Simulation summary

Ga5P2AsSb2 (space group Cm), neutral As-on-Sb antisite (site 1 of 2), 30-atom cell, from the pure elements by PBEsol -> formation enthalpy -0.46 eV